Compound	Symmetry	Case	Theory	Result
BaCF	C2/m, No. 12	[100]–[010] shear strain: +1.5%	N12	energy relative to the unstrained cell 0.301 meV/atom; shear stress 0.326 GPa
chalcopyrite silver aluminum disulfide	-	-1% (100) biaxial strain	PET-OMat-S+D3(BJ) (machine-learned potential)	energy relative to the unstrained cell 0.794 meV/atom; mean in-plane stress, positive in tension -0.618 GPa